{"compound": "NbC (niobium carbide)", "space_group": "Fm-3m", "system": "cleavage along the (111) plane, interlayer spacing 1.29 Å at the cut, C termination on one face and Nb on the other", "method": "r2SCAN+rVV10 on r2SCAN geometries", "remark": "not checked against measurements", "relaxed W_sep (1×1 cell, total for the two surfaces) [J m⁻²]": 9.08, "unrelaxed work of separation (both surfaces combined) [J m⁻²]": 10.52, "maximum traction under rigid separation (estimated at the r2SCAN peak-traction opening) [GPa]": 67.0}
{"compound": "Al (aluminum)", "space_group": "Fm-3m", "system": "cleavage along the (311) plane, cleaved between atomic layers spaced 1.20 Å apart", "method": "r2SCAN+rVV10 on r2SCAN geometries", "remark": "not checked against measurements", "relaxed W_sep (1×1 cell, total for the two surfaces) [J m⁻²]": 2.58, "unrelaxed work of separation (both surfaces combined) [J m⁻²]": 2.62, "maximum traction under rigid separation (estimated at the r2SCAN peak-traction opening) [GPa]": 15.2}
{"compound": "Be (beryllium)", "space_group": "P6_3/mmc", "system": "cleavage along the (0001) plane, cleaved between atomic layers spaced 1.78 Å apart", "method": "r2SCAN", "remark": "not checked against measurements", "relaxed W_sep (1×1 cell, total for the two surfaces) [J m⁻²]": 3.64, "unrelaxed work of separation (both surfaces combined) [J m⁻²]": 3.68, "peak tensile stress in unrelaxed cleavage [GPa]": 39.1, "separation δ at maximum traction [Å]": 0.49, "rigid separation energy per cut bond [eV]": 0.34}
{"compound": "GaSb (gallium antimonide)", "space_group": "F-43m", "system": "cleavage along the (110) plane, cleaved between atomic layers 2.17 Å apart, each surface terminated by both Ga and Sb", "method": "r2SCAN", "remark": "not checked against measurements", "relaxed W_sep (1×1 cell, total for the two surfaces) [J m⁻²]": 1.124, "unrelaxed work of separation (both surfaces combined) [J m⁻²]": 1.974, "peak tensile stress in unrelaxed cleavage [GPa]": 12.4, "separation δ at maximum traction [Å]": 0.6, "rigid separation energy per cut bond [eV]": 1.64}
{"compound": "C (carbon)", "space_group": "P6_3/mmc", "system": "cleavage along the (0001) plane, graphitic polymorph, split between adjacent atomic planes 3.33 Å apart in the bulk", "method": "r2SCAN+rVV10", "remark": "not checked against measurements", "relaxed W_sep (1×1 cell, total for the two surfaces) [J m⁻²]": 0.425, "unrelaxed work of separation (both surfaces combined) [J m⁻²]": 0.425, "peak tensile stress in unrelaxed cleavage [GPa]": 2.41, "separation δ at maximum traction [Å]": 0.52}
{"compound": "InSb (indium antimonide)", "space_group": "F-43m", "system": "cleavage along the (110) plane, cleaved between atomic layers 2.32 Å apart, each surface terminated by both In and Sb", "method": "HSE06 on r2SCAN geometries", "remark": "not checked against measurements", "relaxed W_sep (1×1 cell, total for the two surfaces) [J m⁻²]": 0.848}
{"compound": "Fe (iron)", "space_group": "Im-3m", "system": "decohesion at a (110) layer of copper atoms substituting for iron, copper sheet concentration 4.55/nm², equivalent to 1 in every 4 primitive planar cells, neutral supercell, split at an interlayer distance of 1.97 Å", "method": "RPBE on rescaled PBEsol geometries", "remark": "not checked against measurements", "energy per unit cross-sectional area to cleave into two relaxed surfaces [J m⁻²]": 3.96}
{"compound": "Si3N4 (silicon nitride)", "space_group": "P6_3/m", "system": "cleavage along the (0001) plane, β-Si3N4 prototype, fracture through the 1.45 Å interlayer gap, both surfaces (Si,N)-terminated", "method": "r2SCAN", "remark": "not checked against measurements; may depend on the slab's thickness", "relaxed W_sep (1×1 cell, total for the two surfaces) [J m⁻²]": 5.66}
{"compound": "Ag (silver)", "space_group": "Fm-3m", "system": "cleavage along the (100) plane, cleaved between atomic layers spaced 2.05 Å apart", "method": "RPBE on rescaled r2SCAN geometries", "remark": "not checked against measurements", "relaxed W_sep (1×1 cell, total for the two surfaces) [J m⁻²]": 1.251, "unrelaxed work of separation (both surfaces combined) [J m⁻²]": 1.256, "maximum traction under rigid separation (estimated at the r2SCAN peak-traction opening) [GPa]": 8.89}
{"compound": "Cu", "space_group": "Fm-3m", "system": "cleavage through a sheet of interstitial H in the (111) plane, 4.52 H per nm² or 1 per 4 primitive cells of the plane, neutral cell, cut between atomic planes 2.06 Å apart", "method": "RPBE on rescaled r2SCAN geometries", "remark": "not checked against measurements", "energy per unit cross-sectional area to cleave into two relaxed surfaces [J m⁻²]": 1.768}
{"compound": "Co (cobalt)", "space_group": "P6_3/mmc", "system": "decohesion at a (0001) layer of selenium atoms substituting for cobalt, selenium sheet concentration 4.78/nm², equivalent to 1 in every 4 primitive planar cells, neutral supercell, split at an interlayer distance of 1.98 Å", "method": "RPBE on rescaled PBEsol geometries", "remark": "not checked against measurements", "energy per unit cross-sectional area to cleave into two relaxed surfaces [J m⁻²]": 2.28}
{"compound": "MoS2 (molybdenum disulfide)", "space_group": "P6_3/mmc", "system": "cleavage along the (0001) plane, 2H, S/S termination, interplanar spacing 3.10 Å at the cut", "method": "rev-vdW-DF2 on rescaled r2SCAN+rVV10 geometries", "remark": "not checked against measurements", "relaxed W_sep (1×1 cell, total for the two surfaces) [J m⁻²]": 0.380, "unrelaxed work of separation (both surfaces combined) [J m⁻²]": 0.380, "ideal cleavage strength (rigid separation, estimated at the r2SCAN+rVV10 peak-stress opening) [GPa]": 1.88}